| Crystal | Space group | Case | Method | Remark | Result |
|---|---|---|---|---|---|
| Al4In2WO12 | P1 | - | r2SCAN | - | calculated density 6.006 g cm⁻³; mean nearest-neighbor separation 1.860 Å; cell parameter a 5.679 Å; lattice parameter b 5.774 Å; cell parameter along the c axis 6.204 Å; mean Al–neighbor distance (6 nearest neighbors) 2.003 Å |
| LaMg2O6Ta | #148 | - | PBEsol | doubtful | electron effective mass m* 1.11 m₀ |
| Al3As4B | #160 | - | PBEsol | - | calculated largest spacing between adjacent energy levels near the Fermi level 0.344 eV; calculated E_gap (HOMO-LUMO) 0.344 eV |
| CdTeMoO6 | P-421m | sheet, 2 layers | LDA | - | ionization potential 8.14 eV |